Compound & Space group & Theory & Atomic volume [Å^3/atom] \\
\hline
TaTiGe & P4/nmm & PET-OMat-S (machine-learned potential) & 17 \\